DFT results

delafossite PdCoO2 [R-3m], -3% uniaxial strain along [1-100] by DFT (PBE) (remark: doubtful) => density of states within about 0.2 eV of the Fermi level 0.195 states/eV per atom
trigonal C4GeSi3Sn2 [P3m1, #156] by LAK => density of states within about 0.2 eV of the Fermi level 0.151 states/eV per atom
rhombohedral CNbSiTa [R3m, #160] by LAK => density of states within about 0.2 eV of the Fermi level 0.627 states/eV per atom, mean Fermi velocity 5.138 10⁵ m/s
monoclinic CoRhRu2 [P2/m, #10], shear strain of +1.12% between the [100] and [010] directions by DFT (PBE) => density of states within about 0.2 eV of the Fermi level 1.270 states/eV per atom, mean Fermi velocity 4.223 10⁵ m/s, energy relative to the unstrained cell 0.929 meV/atom, shear stress 1.996 GPa
orthorhombic Co2CuNi [Pmm2, #25], shear strain of +2.25% between the [100] and [001] directions by DFT (PBE) => density of states within about 0.2 eV of the Fermi level 1.066 states/eV per atom, mean Fermi velocity 2.616 10⁵ m/s, spin polarisation near the Fermi level -70.79 %, largest spin moment on one atom 1.805 μB, energy relative to the unstrained cell 1.214 meV/atom
tetragonal BNb2 [I4/mcm, #140] by LAK => density of states within about 0.2 eV of the Fermi level 0.491 states/eV per atom
B2 MoTa by MS2 => density of states within about 0.2 eV of the Fermi level 0.590 states/eV per atom, mean Fermi velocity 7.961 10⁵ m/s, Drude plasma energy (mean over directions) 8.098 eV, resistivity times mean free path, ρλ (mean over directions) 6.736 10⁻¹⁶ Ω m²
WMoGe2Si2 [Cmmm], +0.75% shear strain between [100] and [010] by DFT-LDA => density of states within about 0.2 eV of the Fermi level 0.179 states/eV per atom
orthorhombic Al4CoIrNi2 [Pmmm, #47] by DFT (PBE) => density of states within about 0.2 eV of the Fermi level 0.449 states/eV per atom
monoclinic Hf2Se4Te2Zr [C2/m, #12], biaxial ε∥ = +3%, (100) plane by PBE+D3(BJ) (remark: doubtful) => density of states within about 0.2 eV of the Fermi level 0.118 states/eV per atom
hexagonal AlBMn6Sb [P-6, #174], spin-polarized, FM by WC => density of states within about 0.2 eV of the Fermi level 0.990 states/eV per atom, spin polarisation near the Fermi level 34.41 %, largest spin moment on one atom 2.487 μB
tetragonal CrCuFeIn [P4mm, #99], under 8 GPa by DFT (PBEsol) (remark: not the ground state) => density of states within about 0.2 eV of the Fermi level 0.933 states/eV per atom, mean Fermi velocity 1.878 10⁵ m/s, spin polarisation near the Fermi level -2.46 %, largest spin moment on one atom 2.462 μB
hexagonal CrNbS4 [P-6m2, #187], biaxial ε∥ = -1%, (0001) plane by DFT (PBE) (remark: doubtful) => density of states within about 0.2 eV of the Fermi level 0.445 states/eV per atom
S2V, two-dimensional (2D) nanosheet by DFT (PBE) (remark: doubtful) => density of states within about 0.2 eV of the Fermi level 0.591 states/eV per atom
MoS3TeV, two-dimensional (2D) nanosheet, biaxially strained in plane by -2.4% by DFT (PBEsol) => density of states within about 0.2 eV of the Fermi level 0.736 states/eV per atom, largest spin moment on one atom 0.000 μB, energy relative to the unstrained cell 10.90 meV/atom, mean in-plane stress, positive in tension -2.343 N/m
tetragonal PtW [P4/mmm, #123], under uniaxial strain of -4.5% in the [110] direction, other dimensions fixed by optB88-vdW => density of states within about 0.2 eV of the Fermi level 0.661 states/eV per atom, mean Fermi velocity 4.947 10⁵ m/s, energy relative to the unstrained cell 42.72 meV/atom, uniaxial stress, positive in tension -20.38 GPa
cubic CoNiSi [F-43m, #216], at the lattice parameters of PtNiSi by DFT (PBE) => density of states within about 0.2 eV of the Fermi level 1.729 states/eV per atom, mean Fermi velocity 1.806 10⁵ m/s, spin polarisation near the Fermi level -68.57 %, largest spin moment on one atom 1.527 μB
cubic FeO6Sr2Te [Fm-3m, #225] by r²SCAN+rVV10 (remark: doubtful) => density of states within about 0.2 eV of the Fermi level 0.088 states/eV per atom, spin polarisation near the Fermi level -68.51 %
cubic Se2Zr [Fm-3m, #225] by rev-vdW-DF2 (remark: doubtful) => density of states within about 0.2 eV of the Fermi level 0.480 states/eV per atom
tetragonal FeO6OsSr2 [P4/mmm, #123] by DFT (PBEsol) => density of states within about 0.2 eV of the Fermi level 0.431 states/eV per atom, spin polarisation near the Fermi level 25.20 %, largest spin moment on one atom 4.073 μB
hexagonal FeNbSe4 [P-6m2, #187], under uniaxial strain of +1.5% in the [11-20] direction, other dimensions fixed by DFT-LDA => density of states within about 0.2 eV of the Fermi level 0.731 states/eV per atom, spin polarisation near the Fermi level -17.44 %, largest spin moment on one atom 1.509 μB
tetragonal CuSn2Zr [P4/nmm, #129] by DFT (r2SCAN) => density of states within about 0.2 eV of the Fermi level 0.459 states/eV per atom
cubic Ti [Im-3m, #229] by DFT (PBEsol) => density of states within about 0.2 eV of the Fermi level 2.150 states/eV per atom, mean Fermi velocity 3.093 10⁵ m/s
LiPdIn2 [Fm-3m] by DFT (PBEsol) => density of states within about 0.2 eV of the Fermi level 0.262 states/eV per atom, mean Fermi velocity 10.41 10⁵ m/s